First-principles data

[r2SCAN+U] TlUV₂O₈ [P-3m1, trigonal]: occupation n_5f per U atom = 2.5, DOS-weighted average of E − E_VBM over occupied U 5f states = -1.69 eV, occupation n_3d per V atom = 2.9, DOS-weighted average of E − E_VBM over occupied V 3d states = -3.68 eV, occupation n_2p per O atom = 4.7, DOS-weighted average of E − E_VBM over occupied O 2p states = -2.77 eV
[r2SCAN shifted to the HSE06 gap + SOC] Sr4Th3ZrN8 [R-3m]: calculated absorption onset relative to the band gap = 0.15 eV, direct optical absorption onset E_onset at 10 μm⁻¹ = 2.30 eV, direct absorption coefficient at 589 nm = 7.2 per μm, ideal solar conversion efficiency of a 0.5 micron thick PV cell without phonon-assisted absorption = 28.9 %